Calculated properties

Zn$_{2}$MgCa$_{2}$ (space group C2/c, No. 15) by r2SCAN -> CIE 1976 lightness 92, redness (a*) -2, b* coordinate in CIELAB colour space 6, chroma C* 6
NiLa$_{2}$SiN (space group P2$_{1}$/m, No. 11) by r2SCAN -> CIE 1976 lightness 68, redness (a*) -3, b* coordinate in CIELAB colour space 1, chroma C* 3
SnCuPdRh (space group F$\bar{4}$3m, No. 216) by r2SCAN -> CIE 1976 lightness 76, redness (a*) 2, b* coordinate in CIELAB colour space 9, chroma C* 9
Ga$_{2}$Mg$_{5}$La (space group Immm, No. 71) by r2SCAN -> CIE 1976 lightness 84, redness (a*) -2, b* coordinate in CIELAB colour space -1, chroma C* 2
SrLaNi2 (space group Amm2) by r2SCAN -> CIE 1976 lightness 77, redness (a*) 0.00, b* coordinate in CIELAB colour space -1, chroma C* 1
RuMgB$_{4}$ (space group Pbam, No. 55) by r2SCAN -> CIE 1976 lightness 72, redness (a*) -2, b* coordinate in CIELAB colour space 6, chroma C* 7
PtZr$_{6}$C$_{4}$ (space group Cmcm, No. 63) by r2SCAN -> CIE 1976 lightness 70, redness (a*) 2, b* coordinate in CIELAB colour space -1, chroma C* 2
LiPtGa2 (space group Fm-3m) by r2SCAN -> CIE 1976 lightness 75, redness (a*) 9, b* coordinate in CIELAB colour space 6, chroma C* 11
HfTiN2 (space group R-3m) by r2SCAN -> CIE 1976 lightness 89, redness (a*) -2, b* coordinate in CIELAB colour space 26, chroma C* 26
Hf4AlP (space group I422) by r2SCAN -> CIE 1976 lightness 75, redness (a*) -1, b* coordinate in CIELAB colour space 2, chroma C* 3
Cu$_{15}$Mg$_{2}$Y$_{2}$ (space group R$\bar{3}$m, No. 166) by r2SCAN -> CIE 1976 lightness 84, redness (a*) 2, b* coordinate in CIELAB colour space 6, chroma C* 6
Au$_{2}$Pd$_{5}$Ta (space group I4/mmm, No. 139) by r2SCAN -> CIE 1976 lightness 84, redness (a*) -1, b* coordinate in CIELAB colour space 3, chroma C* 3